Simulation summary

Task: estimate the ωB97M-V/SMD//B3LYP-D4 with no outer waters and a literature proton hydration energy result for the dissociation of [Ce(H3SiO4)(H2O)7]³⁺ into [Ce(H3SiO4)(OH)(H2O)6]²⁺ and H⁺ in water (ligand, in any protonation state: silicate) (remark: this method missed its lab check; the method's mean absolute error on like measurements is 4.1 log units).
Answer: pKa at 25 °C -3.9 and standard Gibbs energy of reaction at 25 °C -22.4 kJ/mol

Q: What does DLPNO-CCSD(T)/CBS//B3LYP-D4 plus ωB97M-V/SMD solvation with no outer waters and a literature proton hydration energy give for the aqueous equilibrium [Pb(CH2N5)(H2O)4]⁺ ⇌ [Pb(CH2N5)(OH)(H2O)3] + H⁺ (ligand, in any protonation state: 5-aminotetrazolate) (remark: the same calculation in ωB97M-V/SMD missed its lab check; the method's mean absolute error on like measurements is 4.4 log units)?
A: The pKa at 25 °C is 8.7.

Task: estimate the ωB97M-V/SMD//B3LYP-D4 with 12 explicit outer waters plus a DLPNO-CCSD(T) correction found without them result for the aqueous acid–base equilibrium [Ti(C2H4NO2)2(OH)2] ⇌ H⁺ + [TiO(C2H4NO2)2(OH)]⁻ (ligand, in any protonation state: glycinate) (remark: the same calculation in ωB97M-V/SMD missed its lab check; the method's mean absolute error on like measurements is 1.9 log units).
Answer: pKa at 25 °C -0.6

Task: estimate the ωB97M-V/SMD//B3LYP-D4 with 12 explicit outer waters result for the aqueous equilibrium [Mn(C4H4O6)(H2O)3] ⇌ [Mn(C4H3O6)(H2O)3]⁻ + H⁺ (ligand, in any protonation state: L-tartrate) (remark: this method missed its lab check; the method's mean absolute error on like measurements is 1.6 log units).
Answer: pKa at 25 °C 7.6 and standard Gibbs energy of reaction at 25 °C 43.3 kJ/mol

Q: What does DLPNO-CCSD(T)/CBS//B3LYP-D4 plus ωB97M-V/SMD solvation with no outer waters and a literature proton hydration energy give for H⁺ release from aqueous [Ag(C2H7NO)(H2O)]⁺ to form dissolved [Ag(C2H7NO)(OH)] (ligand, in any protonation state: ethanolamine) (remark: the same calculation in ωB97M-V/SMD missed its lab check; the method's mean absolute error on like measurements is 4.4 log units)?
A: The pKa at 25 °C is 10.7.

Task: estimate the PBE0-D3(BJ)/SMD//B3LYP-D4 with 12 explicit outer waters result for the deprotonation of [CeF4(H2O)4] in water to give [CeF4(OH)(H2O)2]⁻, H2O and H⁺ (remark: the same calculation in ωB97M-V/SMD missed its lab check; the method's mean absolute error on like measurements is 2.2 log units).
Answer: pKa at 25 °C 4.0

Task: estimate the r2SCAN-D4/SMD//B3LYP-D4 with no outer waters and a literature proton hydration energy result for H⁺ release from aqueous [Ca(C2HO4)(H2O)6]⁺ to form dissolved [Ca(C2O4)(H2O)6] (ligand, in any protonation state: oxalate) (remark: the same calculation in ωB97M-V/SMD missed its lab check; the method's mean absolute error on like measurements is 4.0 log units).
Answer: pKa at 25 °C 3.9

Q: What does r2SCAN-D4/SMD//B3LYP-D4 with no outer waters and a literature proton hydration energy give for [La(HSO4)(H2O)7]²⁺(aq) + H2O(aq) ⇌ [La(SO4)(H2O)8]⁺(aq) + H⁺(aq) (ligand, in any protonation state: sulfate) (remark: the same calculation in ωB97M-V/SMD missed its lab check; the method's mean absolute error on like measurements is 4.0 log units)?
A: The pKa at 25 °C is -0.8.

Q: What does r2SCAN-D4/SMD//B3LYP-D4 with no outer waters and a literature proton hydration energy give for the dissociation of [Au(C2H8N2)(H2O)2]³⁺ into [Au(C2H8N2)(OH)(H2O)]²⁺ and H⁺ in water (ligand, in any protonation state: ethylenediamine) (remark: the same calculation in ωB97M-V/SMD missed its lab check; the method's mean absolute error on like measurements is 4.0 log units)?
A: The pKa at 25 °C is -10.7.

Q: What does PBE0-D3(BJ)/SMD//B3LYP-D4 with no outer waters and a literature proton hydration energy give for the aqueous equilibrium [TaO(C2H4NO2)(OH)3]⁻ + H2O ⇌ [TaO(C2H4NO2)(OH)4]²⁻ + H⁺ (ligand, in any protonation state: glycinate) (remark: the same calculation in ωB97M-V/SMD missed its lab check; the method's mean absolute error on like measurements is 4.1 log units)?
A: The pKa at 25 °C is 18.1.

Q: What does ωB97M-V/C-PCM//B3LYP-D4 with no outer waters and a literature proton hydration energy give for aqueous H⁺ dissociation ([Co(CH2N5)2(H2O)4] = [Co(CH2N5)2(OH)(H2O)]⁻ + 2 H2O + H⁺) (ligand, in any protonation state: 5-aminotetrazolate) (remark: the same calculation in ωB97M-V/SMD missed its lab check)?
A: The pKa at 25 °C is 9.0.